Calculated properties

According to DFT-r2SCAN, the (112) face of BrCl10Cs4ISb2 [Cmmm, No. 65] has an electron work function of 5.27 eV. According to DFT-PBEsol, the (101) face of Mo4CH2 [Pbam, No. 55] has an electron work function of 4.27 eV. According to DFT-r2SCAN, the (101) face of marcasite-type CoTe2 has an electron work function of 4.70 eV. According to DFT-r2SCAN, the (041) face of AlAu5Cu2 [Pbam, No. 55] has an electron work function of 4.98 eV.